Simulation summary

- CaYPt2Cd (space group C2): optB86b-vdW (remark: doubtful: it includes the strain energy of another functional's geometry) E_mix (ref. Ca2Pt2Cd and Y2Pt2Cd, both Immm) 0.224 meV atom⁻¹